Calculations on trigonal ordered In0.5Al0.5N (11-20) (P3m1, #156) (10.0 Å thick) with HSE06 yield an EA of 3.95 eV.
Calculations on the (110) surface of monoclinic GaAlO3 (C2/m) (8.7 Å film) with PET-OMAD-S (machine-learned potential) yield a γ_surf of 1.63 J/m^2.
With vdW-DF-cx, we obtain for a neutral silicon vacancy defect (VSi) (10-fold site) in rhombohedral CoNiSi4 (cobalt nickel silicide) (R-3m, #166) (pure-element reservoirs, 24-atom supercell) (remark: doubtful: it includes the strain energy of another functional's geometry) a defect formation enthalpy ΔHf of 2.34 eV.
With PET-MAD-S 1.6 (machine-learned potential), we obtain for orthorhombic NbVB4 (niobium vanadium boride) (Immm, #71) an average volume per atom of 8.6 Å³/atom.
With r2SCAN, we obtain for a (100)-oriented film of Li2VAlO4 (lithium vanadium aluminum oxide) (film thickness ~10 Å, plane indexed on the ordered lattice, Cr replacing the outermost V atoms) a density of states N(E) averaged over approximately EF ± 0.2 eV of 0.246 states/eV per atom, a DOS spin polarization near EF of 100 % and a maximum local spin moment of 2.628 Bohr magnetons.
Calculations on Au substituting for Ru in Ru (Fm-3m) (1 in 27) with r2SCAN yield a density of states N(E) averaged over approximately EF ± 0.4 eV of 0.982 states/eV per atom.
Calculations on WZ AlAs (11-20) (8.0 Å thick) with RPBE+D3 yield a calculated bandgap energy of 1.72 eV. Experimentally, bulk AlAs (F-43m) has a band gap of 2.17 eV (298 K).
Calculations on a neutral selenium vacancy defect (VSe) in hexagonal TaMoS2Se2 (P-6m2, #187) (simulation box of 24 atoms) with LDA (remark: doubtful) yield a density of states N(E) averaged over approximately EF ± 0.4 eV of 0.339 states/eV per atom.
Calculations on 1T-HfS2 with PBE+D3(BJ) yield an a-axis length of 3.605 Å, a unit cell dimension c of 5.746 Å, a crystal density of 6.229 g/cm³, an avg. NN distance rNN of 2.541 Å and an average layer spacing d_avg of 5.746 Å. Experimentally, HfS2 (P-3m1) has a = 3.635 Å (CdI2 type) and a density of 6.03 g/cm³.
With PBEsol, we obtain for trigonal Ni-Cd-Sn compound NiCdSn2 (10-10) (P-3m1, #164) (3.7 Å thick) an avg. NN distance rNN of 2.587 Å, a geometric slab thickness excluding atomic radii of 2.084 Å and a minimum interatomic distance of 2.552 Å.
With PET-OMat-S (machine-learned potential), we obtain for CsCl-type NiAl (110) (14.3 Å thick) a γ_surf of 1.57 J/m^2.
Calculations on WSiC2 (Pmn21) with PBE yield a density of states N(E) averaged over approximately EF ± 0.2 eV of 0.473 states/eV per atom.